First-principles data

[r²SCAN] intermetallic Sc4PtCu2Ag (No. 166): elastic stiffness constant C11 = 165 GPa, elastic stiffness constant C12 = 80.5 GPa, elastic stiffness constant C13 = 73.3 GPa, elastic stiffness constant C33 = 170 GPa, elastic stiffness constant C44 = 35.8 GPa, elastic stiffness constant C14 = -7.0 GPa